Within r²SCAN, LiTi₃N₄ in Cmmm is found to have a mean atomic volume of 9 Å³/atom. Within r²SCAN+U, Sr₇ZnW₁₆O₄₈ in Cm is found to have a mean atomic volume of 14 Å³/atom. Within r²SCAN+rVV10, Ag₂Al₂Te₃S in C2 is found to have a mean atomic volume of 28 Å³/atom. Rb₂₄Pb₇BiF₄₈ in P1 was studied in r²SCAN, where its mean atomic volume equals 20 Å³/atom. FeGaGe in I4mm was studied in r²SCAN, where its mean atomic volume equals 14 Å³/atom. BaBe3O4 in P-62c was studied in r²SCAN, where its mean atomic volume equals 11 Å³/atom. TbCu₃Te₃ in R3̄ was studied in r²SCAN+rVV10, where its mean atomic volume equals 23 Å³/atom. Cu2B2Te3Se in C2 was studied in r²SCAN, where its mean atomic volume equals 20 Å³/atom. Within r²SCAN, D0a TiCu₃ is found to have a mean atomic volume of 13 Å³/atom. Within r²SCAN+rVV10, Sc₇Hg₂Te₂ in Imm2 is found to have a mean atomic volume of 24 Å³/atom. Nb₂VAlB₈ in P6/mmm was studied in r²SCAN, where its mean atomic volume equals 9 Å³/atom. Ba₁₅Cu₈CoO₂₄ in P1 was studied in r²SCAN+U, where its mean atomic volume equals 17 Å³/atom. Within r²SCAN, Cu2ZnSiSeS3 in Pc is found to have a mean atomic volume of 19 Å³/atom. Within r²SCAN, Hg₂Cd₂ZnTe₅ in C2 is found to have a mean atomic volume of 34 Å³/atom. Within r²SCAN, CuAlP₂S₆ in P2₁/c is found to have a mean atomic volume of 21 Å³/atom. Tb₂Ir₂Ge in C2/c was studied in r²SCAN, where its mean atomic volume equals 20 Å³/atom.